Calculated properties

crystal  space group  system  functional  remark  result  measured
tetragonal aluminum telluride  I4$_{1}$md, No. 109  neutral vacant tellurium site (Va$_{\mathrm{Te}}$) (3-fold site), 40-atom supercell  r2SCAN+D3(BJ)  -  computed widest band gap in the vicinity of the Fermi level 1.197 eV; computed electronic gap between occupied and empty levels 1.197 eV  undoped Al2Te3 (phase not stated): band gap 2.5 eV
monoclinic InHBr  C2/m, No. 12  -  HSE03  -  computed E$_{g}$ 2.34 eV  -
monoclinic Pb$_{2}$STe  C2/m, No. 12  (001) slab, 14.3 Å thick  r2SCAN+rVV10  -  electron affinity χ 3.48 eV  -
tetragonal TiYMg$_{6}$  P4/mmm, No. 123  neutral yttrium-on-magnesium antisite (Y$_{\mathrm{Mg}}$) (site 2 of 2), 32-atom supercell  DFT-PBEsol  -  density of states N(E) averaged over approximately E$_{F}$ ± 0.4 eV 0.853 states/eV per atom; spin polarization around the Fermi energy 2.78 %; cell spin magnetic moment 6.631 μB; largest local spin magnetic moment μ$_{spin}$ 1.167 μB  -
rhombohedral V$_{3}$HfC$_{4}$  R$\bar{3}$m, No. 166  (11$\bar{2}$0) slab, 4.5 Å thick  DFT-HSE06  -  work function 4.10 eV  -
rhombohedral Ga$_{4}$InAsSb$_{4}$  R3m, No. 160  (11$\bar{2}$0) slab, 6.5 Å thick  DFT-r2SCAN  -  ionization potential 4.92 eV  -
monoclinic CoY$_{3}$Te  P2$_{1}$/m, No. 11  (110) slab, 13.8 Å thick  DFT-PBEsol  -  work function 3.24 eV  -
tetragonal GaFe$_{8}$  I4/mmm, No. 139  -  BEEF-vdW  doubtful: it includes the strain energy of another functional's geometry  E$_{f}$ -0.04 eV per atom  -
Cd2Zn3S5  Cm  (010) surface, 3.9 Å film  DFT-r2SCAN  -  surface energy γ 0.40 J m⁻²  -
CrInS$_{3}$  -  chlorine incorporated on the sulfur sublattice (Cl$_{\mathrm{S}}$) (next to 1 Cr and 2 In) in a sheet, 1 in every 12 substituted  DFT-HSE06  doubtful  computed widest band gap in the vicinity of the Fermi level 1.515 eV  -
rhombohedral HgCd$_{2}$MgTe$_{4}$  R3m, No. 160  -  HISS  -  m$_{e}$* 0.10 mₑ  -
9R Li  R-3m  (0001) surface, 22.3 Å film  DFT-HSE06  doubtful: it includes the strain energy of another functional's geometry  surface energy γ 0.49 J m⁻²  -
tetragonal Pd$_{6}$NbCa  P4/mmm, No. 123  magnesium incorporated on the calcium sublattice (Mg$_{\mathrm{Ca}}$), 1 in every 4 substituted  DFT-HSE06  -  density of states N(E) averaged over approximately E$_{F}$ ± 0.4 eV 0.220 states/eV per atom  -
CaMgS2  Cmcm  (001) surface, 8.2 Å film  SG4  -  surface energy γ 0.35 J m⁻²  -
Cs2Zn3S4  Ibam  neutral Zn vacancy (site 1 of 2), 36-atom cell, from the pure elements  DFT-PBEsol  -  defect formation energy 4.08 eV  -
PdNi3  P4/mmm  -  MEAM (force field)  -  softest optical mode frequency at q = 0 (negative if unstable) 123.6 cm-1  -
tetragonal Bi$_{2}$Sc$_{2}$Sr$_{2}$S  I4/mmm, No. 139  (100) slab, 12.2 Å thick  HISS  -  work function 2.90 eV  -
monoclinic Ag$_{3}$BaSb$_{2}$  C2/m, No. 12  (110) slab, 13.2 Å thick  MACE-MPA-0 (machine-learned potential)  -  surface energy γ 0.51 J m⁻²  -
Co2B  I4/mcm  N substituting for B, 1 in 8  DFT-HSE06  doubtful: the cell isn't fully relaxed  density of states N(E) averaged over approximately E$_{F}$ ± 0.4 eV 0.237 states/eV per atom; spin polarization around the Fermi energy -12.21 %; cell spin magnetic moment 28.14 μB; largest local spin magnetic moment μ$_{spin}$ 2.038 μB  -
rhombohedral Y$_{2}$CBr$_{2}$  R$\bar{3}$m, No. 166  isolated sheet, 3 monolayers  HSEsol+SOC  -  computed minimum vertical band gap 1.624 eV; hole effective mass (harmonic mean over directions) 0.694 mₑ  -
monoclinic Al$_{3}$As$_{2}$Sb  Pm, No. 6  neutral vacant antimony site (Va$_{\mathrm{Sb}}$) (site 1 of 2), 48-atom supercell  DFT-r2SCAN  -  cell spin magnetic moment 1 μB; largest local spin magnetic moment μ$_{spin}$ 0.190 μB  -
rhombohedral CuAg$_{6}$  R$\bar{3}$m, No. 166  -  EAM (force field)  -  softest optical mode frequency at q = 0 (negative if unstable) 32.19 cm-1  -
Ni$_{2}$PtTi$_{2}$  -  (100) surface slab, about 10 Å thick, orientation given in the ordered crystal's axes, with iron in place of the outermost nickel  DFT-PBEsol  -  net magnetic moment μ 0.25 μB per atom  -
tetragonal CrK$_{3}$O$_{8}$  I$\bar{4}$2m, No. 121  barium incorporated on the potassium sublattice (Ba$_{\mathrm{K}}$) (12-fold site), 1 in every 6 substituted  r2SCAN+rVV10  -  computed widest band gap in the vicinity of the Fermi level 1.788 eV; computed electronic gap between occupied and empty levels 0.000 eV  -